Relaxed structures from a DFT study of interstitial Zn at the Al core of the 30° Shockley partial in AlSb (F-43m)

They can include metastable forms and reference structures, such as a clean host or a free molecule. Learned potentials proposed many of the starting structures, and made any amorphous part.

The defect in the dipole's cell (Al288Sb288Zn), relaxed in r2SCAN:
577
Lattice="23.3494 -21.4254 1.0394 22.1577 21.4254 -0.9375 0 0 17.4789" pbc="T T T"
Sb 13.613 10.252 -0.402
Al 16.156 11.133 -0.264
Al 31.296 11.136 -0.33
Sb 18.731 6.684 -0.214
Sb 26.312 6.666 -0.182
Al 28.829 7.548 -0.243
Al 21.261 7.563 -0.179
Sb 21.231 10.237 -0.192
Sb 28.792 10.221 -0.244
Al 23.756 11.122 -0.187
Sb 16.184 13.815 -0.234
Al 18.724 14.698 -0.156
Al 26.275 14.687 -0.18
Al 18.802 4.012 -0.142
Al 26.391 3.994 -0.123
Sb 23.757 13.797 -0.147
Sb 18.793 17.375 -0.062
Sb 26.3 17.363 -0.096
Al 24.002 0.432 0.035
Al 16.573 0.457 0.045
Al 21.331 18.283 -0.035
Sb 14.119 -0.489 0.135
Al 29.271 -3.111 0.248
Al 14.142 -3.171 0.299
Sb 34.463 -3.899 0.407
Al 11.686 -6.87 0.5
Al 34.446 -6.607 0.517
Sb 11.713 -4.24 0.508
Sb 9.136 -7.634 0.642
Al 6.644 -3.15 0.772
Al 37.025 -3.069 0.913
Sb 6.699 -0.457 0.932
Al 4.251 0.487 1.045
Sb 44.9 -0.461 1.167
Al 42.399 0.448 1.234
Sb 4.61 3.143 1.321
Sb 37.235 -0.416 1.429
Al 7.178 4.014 1.394
Sb 7.239 6.693 1.494
Al 37.596 4.082 1.632
Sb 37.622 6.743 1.659
Al 9.79 7.551 1.7
Sb 12.441 3.074 1.824
Al 32.591 7.612 1.797
Sb 32.569 10.274 1.829
Al 12.345 11.177 1.757
Sb 35.086 3.284 1.861
Al 14.969 4.006 1.95
Sb 14.912 6.684 1.865
Sb 30.1 6.669 1.931
Sb 17.431 10.247 1.933
Al 27.533 11.111 1.948
Sb 10.438 -0.67 1.996
Al 30.173 3.991 1.992
Sb 22.527 6.671 2.013
Al 17.449 7.57 1.957
Al 25.049 7.555 2.002
Sb 25.014 10.228 1.993
Al 19.965 11.129 1.991
Sb 19.98 13.806 2.031
Sb 27.522 13.783 1.986
Al 22.508 14.698 2.049
Sb 32.772 -0.449 2.114
Sb 20.077 3.114 2.064
Sb 27.662 3.104 2.062
Al 22.601 3.998 2.076
Sb 22.562 17.374 2.142
Al 25.085 18.281 2.117
Sb 25.307 -0.459 2.212
Al 20.238 0.446 2.24
Al 27.821 0.431 2.166
Sb 17.731 -0.45 2.289
Al 12.822 0.448 2.252
Sb 20.397 -18.297 2.398
Al 22.918 -17.391 2.359
Sb 22.991 -14.715 2.442
Al 22.992 -6.688 2.447
Sb 22.93 -4.015 2.372
Al 17.878 -3.123 2.402
Al 25.452 -3.128 2.376
Al 17.974 -13.804 2.508
Al 25.519 -13.823 2.451
Sb 17.979 -11.134 2.534
Sb 25.547 -11.145 2.481
Al 28.08 -10.258 2.528
Al 20.495 -10.248 2.484
Sb 20.472 -7.575 2.465
Sb 28.075 -7.58 2.497
Al 15.421 -6.708 2.55
Sb 15.377 -4.033 2.498
Sb 30.57 -4.005 2.474
Al 33.1 -3.075 2.534
Al 30.608 -6.683 2.577
Al 10.4 -3.285 2.619
Sb 33.167 -11.177 2.687
Al 12.936 -10.292 2.675
Sb 12.922 -7.629 2.71
Sb 35.717 -7.55 2.736
Al 35.079 0.73 2.663
Al 7.874 -6.757 2.84
Sb 7.886 -4.092 2.905
Al 38.268 -6.697 2.981
Al 8.164 0.458 3.002
Sb 38.327 -4.016 3.074
Al 40.894 -3.145 3.175
Sb 3.084 -0.461 3.237
Al 0.592 0.458 3.301
Sb 41.182 -0.48 3.414
Al 38.691 0.394 3.562
Sb 8.502 3.084 3.562
Sb 38.814 3.099 3.765
Al 11.079 3.913 3.942
Sb 11.076 6.617 3.914
Al 36.368 7.609 3.865
Al 33.863 4.195 4.05
Sb 33.826 6.83 4
Al 13.61 7.555 4.026
Sb 13.613 10.251 3.968
Al 31.309 11.138 4.032
Al 28.836 7.562 4.119
Sb 28.799 10.235 4.122
Al 16.153 11.137 4.107
Sb 16.176 13.82 4.139
Sb 16.256 3.113 4.175
Sb 31.427 3.108 4.176
Al 18.792 4.002 4.23
Al 26.39 3.996 4.239
Sb 18.724 6.676 4.157
Sb 26.321 6.67 4.183
Al 21.256 7.56 4.191
Sb 21.232 10.236 4.176
Al 23.758 11.125 4.182
Sb 23.768 13.802 4.221
Al 18.717 14.697 4.22
Al 26.289 14.695 4.188
Al 31.528 0.412 4.32
Sb 23.877 3.108 4.268
Sb 18.777 17.373 4.323
Sb 26.343 17.376 4.27
Al 21.313 18.279 4.342
Sb 21.537 -0.454 4.411
Sb 29.025 -0.459 4.399
Al 16.407 0.449 4.441
Al 24.041 0.437 4.386
Sb 24.165 -18.289 4.538
Al 21.661 -3.125 4.548
Al 19.153 -17.398 4.606
Al 26.702 -17.384 4.552
Sb 26.781 -14.708 4.64
Al 21.733 -13.822 4.636
Sb 24.26 -7.579 4.641
Sb 19.151 -4.019 4.583
Sb 26.732 -4.022 4.584
Al 29.259 -3.121 4.624
Sb 13.878 -0.47 4.561
Sb 19.216 -14.719 4.676
Al 29.321 -13.822 4.708
Sb 21.752 -11.145 4.666
Sb 29.36 -11.14 4.727
Al 16.721 -10.255 4.731
Al 24.276 -10.255 4.663
Sb 16.698 -7.586 4.719
Al 19.21 -6.691 4.652
Al 26.789 -6.696 4.668
Al 14.099 -3.14 4.672
Sb 14.215 -11.16 4.828
Al 31.901 -10.249 4.846
Sb 31.918 -7.554 4.787
Sb 34.489 -3.906 4.781
Al 11.626 -6.697 4.877
Al 34.454 -6.612 4.888
Sb 11.591 -3.999 4.891
Sb 9.13 -7.619 5.009
Al 6.71 -3.155 5.136
Sb 6.977 -0.472 5.242
Al 37.071 -3.094 5.266
Al 35.113 0.722 5.271
Al 4.448 0.455 5.377
Sb 44.839 -0.465 5.568
Sb 37.431 -0.471 5.749
Al 42.346 0.449 5.65
Sb 4.64 3.128 5.68
Al 7.196 4.004 5.744
Sb 7.249 6.686 5.851
Al 37.611 4.081 5.965
Sb 37.63 6.743 6.029
Al 9.796 7.55 6.062
Al 12.345 11.175 6.127
Sb 12.4 3.048 6.217
Sb 35.12 3.241 6.157
Sb 14.9 6.665 6.239
Al 32.574 7.64 6.208
Sb 32.563 10.296 6.215
Al 14.947 3.981 6.328
Al 30.144 4.009 6.337
Sb 30.086 6.685 6.303
Al 17.44 7.559 6.327
Sb 17.428 10.238 6.301
Al 27.531 11.107 6.318
Sb 20.082 3.115 6.43
Sb 27.641 3.108 6.433
Al 22.604 3.999 6.442
Sb 22.529 6.671 6.38
Al 25.05 7.554 6.367
Sb 25.013 10.227 6.362
Al 19.964 11.122 6.36
Sb 19.984 13.799 6.398
Sb 27.517 13.778 6.361
Al 22.512 14.695 6.415
Sb 32.95 -0.397 6.466
Sb 22.571 17.372 6.503
Al 25.094 18.285 6.473
Sb 17.758 -0.456 6.589
Sb 25.268 -0.463 6.602
Al 20.257 0.446 6.569
Al 27.768 0.435 6.568
Al 22.914 -17.388 6.736
Sb 22.925 -4.017 6.748
Al 25.445 -3.131 6.749
Sb 20.393 -18.296 6.777
Sb 22.989 -14.712 6.814
Al 25.515 -13.814 6.824
Sb 20.469 -7.575 6.841
Al 22.989 -6.69 6.821
Sb 15.38 -4.038 6.839
Sb 30.589 -3.988 6.839
Al 17.88 -3.127 6.755
Al 12.666 0.429 6.804
Al 17.98 -13.803 6.876
Sb 17.979 -11.132 6.909
Sb 25.549 -11.138 6.851
Al 28.082 -10.251 6.901
Al 20.495 -10.248 6.857
Sb 28.082 -7.571 6.867
Al 15.427 -6.711 6.904
Al 30.618 -6.671 6.945
Al 33.122 -3.044 6.887
Al 12.935 -10.291 7.011
Sb 12.925 -7.63 7.005
Sb 33.168 -11.179 7.055
Sb 35.715 -7.554 7.11
Al 7.868 -6.767 7.218
Al 10.375 -3.28 7.194
Sb 7.864 -4.106 7.312
Al 38.263 -6.698 7.362
Sb 38.312 -4.017 7.47
Sb 3.133 -0.455 7.534
Al 40.872 -3.135 7.556
Al 0.635 0.458 7.625
Al 8.004 0.486 7.558
Sb 10.371 -0.662 7.81
Sb 41.075 -0.46 7.826
Al 38.572 0.468 7.982
Sb 8.463 3.114 7.954
Sb 38.794 3.145 8.141
Al 36.361 7.617 8.229
Al 11.056 3.928 8.324
Al 33.861 4.073 8.349
Sb 11.066 6.627 8.288
Sb 13.614 10.249 8.337
Sb 33.848 6.741 8.353
Al 13.606 7.556 8.396
Al 31.291 11.146 8.409
Sb 16.278 3.114 8.542
Sb 31.388 3.135 8.526
Sb 18.732 6.684 8.525
Al 28.822 7.555 8.496
Sb 21.232 10.236 8.548
Sb 28.789 10.227 8.495
Al 16.156 11.131 8.476
Sb 16.185 13.812 8.506
Al 31.589 0.47 8.592
Sb 23.866 3.105 8.641
Al 18.803 4.012 8.597
Al 26.38 3.997 8.613
Sb 26.307 6.669 8.556
Al 21.262 7.562 8.561
Al 23.757 11.121 8.553
Sb 23.757 13.796 8.594
Al 18.725 14.697 8.585
Al 26.276 14.686 8.56
Sb 26.301 17.362 8.645
Sb 29.084 -0.451 8.736
Sb 18.794 17.373 8.681
Al 21.332 18.282 8.706
Sb 21.481 -0.454 8.791
Al 23.99 0.433 8.766
Al 16.574 0.457 8.784
Sb 24.179 -18.29 8.902
Al 26.714 -17.388 8.91
Al 21.645 -3.125 8.919
Sb 14.12 -0.488 8.874
Al 19.151 -17.394 8.981
Sb 19.215 -14.716 9.049
Sb 26.786 -14.711 9.001
Al 21.732 -13.821 9.008
Sb 21.755 -11.144 9.037
Al 24.278 -10.253 9.034
Sb 24.265 -7.578 9.01
Al 19.195 -6.689 9.023
Al 26.793 -6.691 9.036
Sb 19.131 -4.015 8.955
Sb 26.739 -4.016 8.951
Al 14.143 -3.17 9.038
Al 29.267 -3.116 8.986
Al 29.328 -13.834 9.071
Sb 29.361 -11.149 9.094
Al 16.708 -10.255 9.101
Sb 16.68 -7.582 9.092
Sb 34.468 -3.912 9.15
Sb 14.191 -11.138 9.197
Al 31.9 -10.255 9.215
Sb 31.913 -7.56 9.157
Al 11.686 -6.868 9.239
Sb 11.713 -4.238 9.247
Al 34.446 -6.615 9.259
Sb 9.134 -7.626 9.381
Al 6.645 -3.151 9.512
Al 37.029 -3.068 9.649
Sb 6.701 -0.458 9.674
Al 4.253 0.486 9.788
Sb 44.902 -0.463 9.912
Al 42.402 0.445 9.983
Sb 37.207 -0.412 10.112
Sb 4.611 3.143 10.062
Al 7.178 4.013 10.134
Sb 7.239 6.692 10.234
Al 37.58 4.078 10.354
Sb 37.619 6.74 10.395
Al 9.79 7.549 10.44
Sb 35.071 3.263 10.532
Al 32.579 7.629 10.54
Al 12.346 11.171 10.497
Sb 12.441 3.074 10.564
Sb 14.913 6.683 10.605
Sb 32.565 10.288 10.569
Sb 10.44 -0.67 10.736
Al 14.97 4.006 10.69
Al 30.15 4.005 10.731
Sb 30.09 6.681 10.671
Al 17.45 7.569 10.697
Al 25.049 7.554 10.744
Sb 17.432 10.246 10.674
Sb 25.014 10.228 10.734
Al 19.966 11.128 10.731
Al 27.532 11.112 10.691
Sb 27.522 13.783 10.727
Sb 32.743 -0.456 10.813
Sb 20.077 3.114 10.805
Sb 27.645 3.108 10.8
Al 22.6 3.997 10.818
Sb 22.527 6.67 10.754
Sb 19.981 13.805 10.772
Al 22.509 14.696 10.789
Sb 25.281 -0.462 10.946
Al 27.784 0.435 10.901
Sb 22.562 17.373 10.884
Al 25.086 18.28 10.857
Sb 17.731 -0.45 11.03
Al 12.823 0.448 10.991
Al 20.238 0.446 10.98
Sb 20.404 -18.299 11.141
Al 22.922 -17.392 11.102
Sb 22.925 -4.017 11.111
Al 17.878 -3.123 11.142
Al 25.446 -3.131 11.114
Sb 22.992 -14.716 11.182
Al 17.972 -13.807 11.246
Al 25.52 -13.824 11.192
Sb 25.546 -11.147 11.221
Al 20.493 -10.25 11.223
Sb 20.469 -7.577 11.204
Sb 28.072 -7.582 11.236
Al 22.989 -6.69 11.186
Sb 15.378 -4.032 11.238
Sb 30.563 -4.01 11.212
Sb 17.977 -11.136 11.273
Al 28.079 -10.26 11.268
Al 15.421 -6.707 11.289
Al 30.605 -6.687 11.316
Al 33.088 -3.076 11.26
Al 35.057 0.721 11.319
Sb 33.167 -11.179 11.427
Al 12.935 -10.289 11.415
Sb 12.922 -7.626 11.45
Al 10.401 -3.285 11.359
Sb 35.718 -7.558 11.475
Al 7.874 -6.756 11.582
Sb 7.887 -4.092 11.646
Al 38.267 -6.7 11.72
Al 8.166 0.457 11.742
Sb 38.325 -4.021 11.813
Al 40.888 -3.144 11.913
Sb 3.083 -0.462 11.98
Al 0.59 0.457 12.045
Sb 41.143 -0.474 12.147
Al 38.64 0.395 12.262
Sb 8.503 3.084 12.303
Sb 38.8 3.097 12.491
Al 36.363 7.607 12.599
Al 11.08 3.913 12.682
Al 33.856 4.188 12.709
Sb 11.076 6.617 12.654
Sb 33.821 6.825 12.728
Sb 13.613 10.25 12.709
Al 13.611 7.555 12.766
Al 16.153 11.137 12.848
Al 31.309 11.138 12.778
Sb 16.257 3.113 12.916
Sb 31.419 3.102 12.895
Sb 18.725 6.676 12.897
Sb 26.321 6.67 12.926
Al 21.257 7.559 12.932
Al 28.835 7.563 12.866
Sb 21.232 10.235 12.917
Sb 28.799 10.236 12.865
Al 23.758 11.124 12.923
Sb 16.175 13.821 12.88
Al 26.29 14.695 12.929
Al 31.47 0.402 12.983
Sb 23.878 3.107 13.012
Al 18.793 4.001 12.972
Al 26.39 3.995 12.986
Sb 23.768 13.802 12.962
Al 18.716 14.699 12.959
Sb 26.344 17.375 13.011
Sb 28.981 -0.465 13.127
Al 24.04 0.437 13.133
Sb 18.773 17.375 13.061
Al 21.309 18.28 13.081
Sb 21.536 -0.455 13.154
Al 16.409 0.449 13.182
Sb 24.165 -18.29 13.282
Al 19.144 -17.403 13.34
Al 26.702 -17.385 13.294
Sb 19.15 -4.02 13.323
Sb 26.725 -4.026 13.322
Al 21.66 -3.126 13.289
Sb 13.88 -0.47 13.301
Sb 19.211 -14.723 13.415
Sb 26.781 -14.709 13.381
Al 21.729 -13.825 13.375
Al 29.32 -13.824 13.448
Sb 21.749 -11.147 13.406
Al 24.273 -10.258 13.402
Sb 24.256 -7.582 13.38
Al 19.209 -6.693 13.391
Al 26.785 -6.699 13.407
Al 14.1 -3.14 13.412
Al 29.249 -3.123 13.359
Sb 29.359 -11.141 13.466
Al 16.719 -10.257 13.469
Sb 16.697 -7.587 13.458
Sb 31.916 -7.557 13.526
Sb 34.484 -3.914 13.507
Sb 14.213 -11.162 13.567
Al 31.9 -10.252 13.585
Al 11.627 -6.697 13.617
Al 34.452 -6.618 13.623
Sb 11.592 -4 13.632
Sb 9.131 -7.619 13.752
Al 6.71 -3.156 13.877
Al 35.083 0.713 13.927
Al 37.061 -3.098 14.001
Sb 6.978 -0.473 13.982
Al 4.449 0.455 14.117
Sb 44.819 -0.462 14.304
Al 42.32 0.448 14.384
Sb 4.64 3.127 14.42
Sb 37.393 -0.468 14.474
Al 7.197 4.004 14.483
Sb 7.25 6.687 14.591
Al 37.6 4.074 14.69
Sb 35.102 3.237 14.836
Sb 37.622 6.736 14.765
Al 9.796 7.551 14.802
Al 12.345 11.177 14.867
Sb 12.4 3.048 14.957
Sb 14.9 6.665 14.98
Sb 30.093 6.675 15.043
Al 32.584 7.622 14.951
Sb 17.428 10.238 15.041
Sb 32.567 10.282 14.955
Sb 32.898 -0.426 15.108
Al 14.947 3.981 15.068
Al 30.162 3.998 15.076
Sb 22.53 6.67 15.122
Al 17.44 7.559 15.067
Al 25.052 7.553 15.11
Sb 25.014 10.226 15.103
Al 19.963 11.123 15.099
Al 27.532 11.106 15.061
Sb 19.983 13.8 15.136
Sb 27.517 13.777 15.102
Sb 20.084 3.114 15.172
Sb 27.654 3.105 15.176
Al 22.606 3.998 15.186
Al 22.511 14.696 15.154
Sb 22.57 17.373 15.241
Al 25.093 18.286 15.211
Sb 17.761 -0.456 15.331
Sb 25.275 -0.463 15.347
Al 20.26 0.446 15.313
Al 27.777 0.433 15.323
Sb 20.38 -18.298 15.515
Al 22.904 -17.391 15.475
Sb 22.925 -4.018 15.489
Al 17.88 -3.128 15.496
Al 25.446 -3.132 15.491
Al 12.666 0.429 15.544
Sb 22.985 -14.714 15.553
Al 17.973 -13.808 15.613
Al 25.512 -13.816 15.563
Sb 17.976 -11.137 15.647
Sb 25.546 -11.139 15.591
Al 20.493 -10.251 15.596
Al 28.08 -10.252 15.64
Sb 20.468 -7.577 15.581
Sb 28.08 -7.573 15.605
Al 15.426 -6.713 15.644
Al 22.988 -6.691 15.56
Sb 15.38 -4.039 15.579
Sb 30.581 -3.99 15.575
Al 33.114 -3.059 15.609
Sb 12.925 -7.634 15.745
Al 30.615 -6.672 15.683
Sb 33.169 -11.178 15.794
Al 12.936 -10.296 15.751
Sb 35.713 -7.551 15.849
Al 10.375 -3.28 15.934
Al 7.869 -6.768 15.96
Al 38.26 -6.694 16.101
Sb 7.865 -4.107 16.052
Sb 38.307 -4.011 16.208
Al 40.868 -3.132 16.295
Sb 3.127 -0.454 16.27
Al 8.004 0.486 16.297
Al 0.628 0.458 16.358
Sb 10.371 -0.663 16.549
Sb 41.049 -0.455 16.564
Al 38.535 0.468 16.723
Sb 8.464 3.115 16.693
Sb 38.766 3.142 16.879
Sb 11.066 6.628 17.027
Al 36.36 7.612 16.969
Zn 34.928 0.913 17.12
Al 11.057 3.929 17.063
Al 33.899 4.021 17.098
Sb 33.858 6.708 17.092
Al 13.606 7.558 17.136
Al 31.662 0.457 17.321
Sb 16.277 3.114 17.282
Sb 31.417 3.116 17.264
Sb 23.875 3.104 17.383
Sb 21.49 -0.453 17.534
Sb 29.127 -0.446 17.478
Sb 24.175 -18.29 17.639
Al 26.712 -17.387 17.648
Al 19.132 -17.4 17.719
Sb 26.785 -14.711 17.74
Al 21.727 -13.824 17.747
Sb 24.266 -7.578 17.75
Sb 19.133 -4.015 17.695
Sb 26.744 -4.014 17.691
Al 21.647 -3.124 17.659
Sb 19.208 -14.72 17.787
Al 29.327 -13.833 17.81
Sb 21.753 -11.146 17.776
Sb 29.361 -11.147 17.833
Al 16.708 -10.256 17.84
Al 24.277 -10.254 17.773
Sb 16.681 -7.583 17.832
Al 19.195 -6.689 17.763
Al 26.794 -6.69 17.776
Sb 14.193 -11.143 17.937
Sb 31.913 -7.556 17.896
Al 31.9 -10.252 17.954
